Simulation summary

crystal	space group	system	theory	remark	energy difference ΔE with respect to the P4mm ordered configuration [meV atom⁻¹]
tetragonal Zr2CN	P4/mmm	22% unlike-species pairs, P4/mmm ordering	PET-OMAD-S (machine-learned potential)	-	19.51
tetragonal SnPb3O4	I4mm	-	HSE03	doubtful: it includes the strain energy of another functional's geometry	-18.12
AgCd2CCl	Imma	Cm order	PBE	-	-6.087